Computed values

When a Ge atom (bonded to 2 Si at 2.40 to 2.65 Å and 2 Ge at 2.45 to 2.51 Å; 2.1 Å from the defect's centre; 4.6 Å into the Si0.5Ge0.5 from the interface) at a Ge vacancy (charge -2; 3.5 Å into the Si0.5Ge0.5 from the interface) in a stack of coherent epitaxial Si₀.₅Ge₀.₅ film on Si(001) is calculated with HSE06 ΔSCF (remark: atoms' shifts narrowly missed their lab check; one small model of the interface), the Ge 2p core-level shift (CLS) from the mean binding energy inside the Si₀.₅Ge₀.₅ in the absence of the defect is -0.87 eV.